Calculated properties

At the r²SCAN-D4//rev-vdW-DF2 level, solid Sc(iPr-guan)3 (molecular crystal, space group P-1, 2 formula units per primitive cell) (remark: the same calculation in rev-vdW-DF2 missed its lab check on differences between like compounds; melting and decomposition are ignored; this method overstates metal-organics' vapor pressures, on average over tenfold) shows a log10 vapour pressure (Pa) at 25 °C of -4.9, a log10 vapour pressure (Pa) at 175 °C of 2.6, a log10 vapour pressure (Pa) at 225 °C of 4.1, a log10 vapour pressure (Pa) at 275 °C of 5.3 and an equilibrium sublimation temperature at p = 1 Torr of 433 K.